Computed values

| Compound | Symmetry | Method | Result |
|---|---|---|---|
| ScCoSn | P-62m, #189 | DFT (r2SCAN) | mean atoms-in-molecules (AIM) charge on Sc 1.49 e; mean atoms-in-molecules (AIM) charge on Co -0.96 e; mean atoms-in-molecules (AIM) charge on Sn -0.53 e |
| Y4CuIn | P21/m, #11 | DFT (r2SCAN) | EFG tensor eigenvalue Vzz for Cu 7.04 ×10²¹ V/m²; EFG asymmetry (Cu) 0.18; modulus of the copper nuclear quadrupole coupling e²Qq/h 37.5 MHz; highest ν_NQR(Cu) 18.8 MHz; EFG tensor eigenvalue Vzz for In 5.36 ×10²¹ V/m²; EFG asymmetry (In) 0.53 |
| SmAgAs2 | P4/nmm, #129 | DFT (r2SCAN) | colour parameter L* 72; color coordinate a* 1; CIE b* 6; metric chroma C*ab 6 |
| Na4ScPu3S8 | R-3m | DFT (r2SCAN) | density of states effective mass for electrons 16 m_e; Nc at 300 K 1.6e+21 per cm³; energy separation to the next conduction band of the same spin 0.00 eV; energy offset to the CBM of the other spin channel 0.55 eV; hole DOS effective mass 17 m_e; effective valence band density of states (300 K) 1.8e+21 per cm³ |
| Gd2W3O12 | Pba2 | DFT (r2SCAN) | Gd 5d electron count per atom (filled states) 1.1; occupied Gd 5d band center relative to the valence band maximum -2.80 eV; Gd 4f electron count per atom (filled states) 7.0; occupied Gd 4f band center relative to the valence band maximum -1.97 eV; W 5d electron count per atom (filled states) 3.1; occupied W 5d band center relative to the valence band maximum -3.46 eV |
| RuAl3 | P42/mnm, #136 | DFT (r2SCAN) | E_form -0.52 eV atom⁻¹ |
| C16H13F6N5O | P1, #1 | r2SCAN+rVV10 | energy separation between the two highest valence bands 0.09 eV |
| Gd3Ru2Ge3 | Cmcm, #63 | DFT (r2SCAN) | bulk modulus B 101 GPa |
| Sc2CrNpO8 | Cmmm, #65 | r2SCAN shifted to the HSE06 gap | n∞ 2.30; high-frequency dielectric constant 5.27; refractive index at a wavelength of 589 nm 2.41; birefringence in the long-wavelength limit 0.343; optical anisotropy Δn (589 nm) 0.443; optical absorption edge at 1 μm⁻¹ (direct transitions only) 2.81 eV |
| Rh4GaSi3 | R3, #146 | DFT (r2SCAN) | worst-axis ρ0λ 16.2 ×10⁻¹⁶ Ω m² |
| SrGaOsO5 | C2/c | r2SCAN shifted to the HSE06 gap | n∞ 2.31; high-frequency dielectric constant 5.35; refractive index at a wavelength of 589 nm 2.62; birefringence in the long-wavelength limit 0.505; optical anisotropy Δn (589 nm) 0.949; optical absorption edge at 1 μm⁻¹ (direct transitions only) 2.59 eV |
| BeGa2I4 | Cm | r2SCAN+rVV10 | E_form -0.39 eV atom⁻¹ |
| BaLaAgTe2S | Cmcm, #63 | r2SCAN+rVV10 shifted to the HSE06 gap | index of refraction for a-polarized light (589 nm) 3.09; refractive index for 589 nm light polarised parallel to the b-axis 3.09; nc(589 nm) 2.96 |
| Tl2Ca3O6 | Pbam, #55 | DFT (r2SCAN) | pressure coefficient of the band gap dE_g/dP 8.7 meV/GPa; calculated dE_g/d ln V -0.98 eV; calculated logarithmic volume derivative of the minimum direct bandgap -0.98 eV; inverse volume compressibility 112 GPa |
| Ti5Fe4Ga | P4/mmm | DFT (r2SCAN) | reflectivity at 450 nm 48 %; reflectivity at 550 nm 49 %; reflectivity at 633 nm 53 %; reflectivity at 650 nm 53 % |
| Th2H2TeS2 | R-3m, #166 | r2SCAN+rVV10 shifted to the HSE06 gap | n∞ 2.73; high-frequency dielectric constant 7.48; refractive index at a wavelength of 589 nm 2.95; birefringence in the long-wavelength limit 0.050; optical anisotropy Δn (589 nm) 0.036; Abbe number 10 |